DFT results

According to PBEsol, the Mg-decorated Σ13 [001](510) symmetrical tilt boundary in fcc aluminum (solute coverage 0.82 atoms/nm²) (remark: the same calculation in r2SCAN missed its lab check) has a lowest segregation energy E_seg,min with respect to the most stable solute site in bulk Al (negative if bound) of -0.54 eV.